With mBEEF, we obtain for Sr3Pb2Nb4O15 [P3m1] (remark: doubtful) a hole mass (harmonic mean over directions) of 1.812 m_e. Calculations on a nitrogen-for-oxygen substitution (4-fold site) in monoclinic Zr₂Y₂O₇ [No. 12] (site fraction 1/21) with DFT-PBEsol yield a substitution energy of 5.6 eV. Calculations on the (112̄0) face of rhombohedral PtSrO₃ [No. 148] (slab thickness = 11.1 Å) with HSEsol+SOC yield an electron affinity of 3.4 eV. Calculations on the (112̄0) face of hexagonal Ti₂Ge [No. 194] (slab thickness = 13.4 Å) with hybrid DFT (HSE06) yield a work function of 4.3 eV.